Calculated properties

| Crystal | System | Theory | Remark | Change from spin-orbit coupling in the Fermi level's depth in the band (undoped host with as many electrons in rigid bands) [eV] |
|---|---|---|---|---|
| BAs (F-43m) with a substitutional sulfur concentration of 2.3×10²¹ cm⁻³ (6.25% of the arsenic sublattice) | neutral dopants in a periodic supercell, undoped r2SCAN lattice parameters | r²SCAN | not checked against measurements | 0.000 |